First-principles data

crystal & case & method & remark & electric quadrupole coupling constant C_Q of the O-17 nucleus [MHz] & quadrupolar asymmetry parameter η$_Q$ \\
\hline
low-density amorphous InGaZnO$_4$ (5.24 g/cm³) & O atom (bonded to 1 In, 1 Ga and 1 Zn at 1.82 to 2.02 Å), defect-free, melt-quenched sample 5 & r2SCAN & such values missed their lab check; a learned potential made the glass & 5.31 & 0.61 \\